DFT results

Crystal & Space group & Case & Method & Remark & Result \\
\hline
rutile GeO2 & P42/mnm & Ta migration by the interstitial mechanism, path: the lowest for long-range travel along one line, charge +3 & r²SCAN & a rival form or path lies close; not checked against measurements & migration volume (positive if pressure raises the barrier) -2.9 Å3; dE_m/dε for in-plane biaxial strain, (001) plane (ε > 0 in tension) 31 meV/%; minimum strain derivative of the migration barrier over orientations, uniaxial stress along [100] (tensile strain positive) -54 meV/%; max. dE_m/dε over orientations (uniaxial stress ∥ [100], tensile ε > 0) 70 meV/% \\
zincblende gallium arsenide & F-43m, #216 & palladium diffusing interstitially, path: the lowest for long-range travel, charge 0 & HSE & a rival form or path lies close; an unconfirmed saddle; the same calculation in r2SCAN missed its lab check & migration volume (positive if pressure raises the barrier) -4.8 Å3; biaxial strain sensitivity of the activation energy for migration, (001) plane, tension positive, signed minimum over orientations 24 meV/%; biaxial strain sensitivity of the activation energy for migration, (001) plane, tension positive, signed maximum over orientations 26 meV/%; minimum strain derivative of the migration barrier over orientations, uniaxial stress along [110] (tensile strain positive) 3 meV/%; max. dE_m/dε over orientations (uniaxial stress ∥ [110], tensile ε > 0) 22 meV/% \\